| crystal | case | functional | remark | reactive adsorption energy E$_{ads}$ vs. gas-phase adsorbate (more negative = stronger binding) [eV] |
|---|---|---|---|---|
| Ru(EtCp)2 adsorbed on bare Ru(0001) | coverage 0.99 per nm², reacted: split into RuC14H16 (on Ru) and 2 × H (on Ru), 2 C-H bonds opened | r2SCAN+rVV10 | this method missed its lab check; other products may be lower | -2.80 |
| 3-hexyne adsorbed on Si(100)-(2×1), with one Cl on each dimer atom | coverage 0.85 per nm², reacted: C6H10Cl (with Cl from the surface, on Si) | ωB97M-V//r2SCAN+rVV10 | not checked against measurements; other products may be lower | -0.57 |
| acetone adsorbed on amorphous SiO2 with 4.1 Si-CH3 per nm² | coverage 0.69 per nm², reacted: C4H9O (with CH3 from the surface, on Si) | ωB97M-V//r2SCAN+rVV10 | not checked against measurements; one small patch, and a learned potential made the glass; other products may be lower | -1.68 |
| CF$_2$ adsorbed on H-terminated Ge(100)-(2×1) with one H per dimer atom | coverage 0.78 per nm², reacted: CHF2 (with H from the surface, on Ge) | RPBE-D3//r2SCAN+rVV10 | not checked against measurements; other products may be lower | -2.44 |
| F$_2$ on a single free h-BN sheet | coverage 0.74 per nm², reacted: split into F (on N) and F (on B), 1 F-F bond opened | rev-vdW-DF2//r2SCAN+rVV10 | not checked against measurements; other products may be lower | -1.65 |
| HBr adsorbed on bare α-Al2O3(0001) | coverage 0.73 per nm², reacted: split into Br (on Al) and H (on O), 1 Br-H bond opened | rev-vdW-DF2//r2SCAN+rVV10 | not checked against measurements | -2.07 |
| GaCl$_3$ adsorbed on OH-terminated amorphous InGaZnO$_4$ (6.9 OH nm⁻²) | coverage 0.86 per nm², reacted: split into GaCl2 (on O) and Cl (on Zn), 1 Ga-Cl bond opened | r2SCAN+rVV10 | not checked against measurements; one small patch, and a learned potential made the glass; counts from the monomer, though the vapour can be largely dimers; the surface is metastable, as it has a lower form; other products may be lower | -2.64 |
| SiH3Cl adsorbed on bare RuAl(110) | coverage 1.00 per nm², reacted: split into SiH (on Ru), 2 × H (on Ru) and Cl (on Al and Ru), 2 Si-H and 1 Si-Cl bonds opened | rev-vdW-DF2 | the same calculation in r2SCAN+rVV10 missed its lab check; other products may be lower | -3.75 |
| SiH3(NMe2) adsorbed on bare rutile SnO2(110) | coverage 0.78 per nm², reacted: split into SiC2H8N (on O) and H (on O), 1 Si-H bond opened | rev-vdW-DF2//r2SCAN+rVV10 | not checked against measurements; electrons probably enter the slab's conduction band, so it's sensitive to the cell and method; depends on the slab's thickness; other products may be lower | -3.83 |
| CoCp2 adsorbed on bare Pt(111) | coverage 0.94 per nm², reacted: split into CoC10H9 (on Pt) and H (on Pt), 1 C-H bond opened | vdW-DF2 | the same calculation in r2SCAN+rVV10 missed its lab check; other products may be lower | -1.70 |
| SiH$_2$Cl$_2$ adsorption complex on clean Ti(0001) | coverage 0.84 per nm², reacted: split into SiH (on Ti), H (on Ti) and 2 × Cl (on Ti), 1 Si-H and 2 Si-Cl bonds opened | vdW-DF2 | the same calculation in r2SCAN+rVV10 missed its lab check | -5.65 |
| SiH$_2$Cl$_2$/hydroxylated m-ZrO$_2$($\bar{1}$11), bridging OH density 4.5 nm⁻² | coverage 0.75 per nm², reacted: split into SiH2 (on O) and 2 × Cl (on Zr), 2 Si-Cl bonds opened | rev-vdW-DF2//r2SCAN+rVV10 | not checked against measurements; other products may be lower | -1.59 |
| CF2 adsorbed on chlorinated monoclinic HfO2(-111), with 2.3 terminal Cl and 6.9 bridging Cl per nm² | coverage 0.76 per nm², reacted: split into CFCl (with Cl from the surface, on Hf) and F (on Hf), 1 C-F bond opened | r2SCAN+rVV10 | not checked against measurements; other products may be lower | -1.00 |
| AlMe2(OiPr) adsorbed on Si0.5Ge0.5(100), with OH on each dimer's Si and H on its Ge, on alternate sides of the row | coverage 0.82 per nm², reacted: AlC5H14O2 (with OH from the surface, on Si) | rev-vdW-DF2//r2SCAN+rVV10 | not checked against measurements; one random arrangement of the alloy; counts from the monomer, though the vapour can be largely dimers; other products may be lower | -1.37 |
| AlMe3 adsorbed on β-Si3N4(0001) with 6.0 Cl and 6.0 NH per nm² | coverage 0.67 per nm², reacted: split into AlC2H6Cl (with Cl from the surface, unbound) and CH3 (on Si), 1 Al-C bond opened | r2SCAN+rVV10 | not checked against measurements; counts from the monomer, though the vapour can be largely dimers; other products may be lower | -1.29 |
| distorted cubic TaN(100), bare, with adsorbed Si$_2$H$_6$ | coverage 0.65 per nm², reacted: split into 2 × SiH3 (on Ta), 1 Si-Si bond opened | vdW-DF2 | the same calculation in r2SCAN+rVV10 missed its lab check; the clean slab has a lower form in this method; the thin slab distorts; the surface is metastable, as it has a lower form; other products may be lower | -1.78 |